First-principles data

Calculations on As₂Sb₂Se₃Te₃ [No. 10] with r²SCAN+D3(BJ) yield a mean distance d_avg of the 6 nearest atoms from the As site of 2.895 Å.
Calculations on As₄S₂TeSeCl₄ [No. 8] with HSE06+D3 yield a mean distance d_avg of the 6 nearest atoms from the As site of 2.706 Å.
Calculations on SbAs3Se2Te4 [Pm] with r²SCAN+D3(BJ) yield a mean distance d_avg of the 6 nearest atoms from the As site of 2.833 Å.
Calculations on In5Ga3As8 [C2/m] with r2SCAN yield a mean distance d_avg of the 6 nearest atoms from the As site of 2.779 Å.